compound  symmetry  theory  result
ordered Mg0.25Zn0.75Se  I-42m, tetragonal  r²SCAN with HSE06 band edges  p type limit above valence band -0.21 eV; n type limit below conduction band -0.15 eV
β-BiNbO4  -  r²SCAN with HSE06 band edges  p type limit above valence band 1.11 eV
orthorhombic SiP  Cmc2_1, orthorhombic  r²SCAN+rVV10 with HSE06 band edges  p type limit above valence band -0.31 eV; n type limit below conduction band -0.55 eV
Cu2ZnSiS4  Pmn21  r²SCAN with HSE06 band edges  p type limit above valence band 0.14 eV; n type limit below conduction band 1.50 eV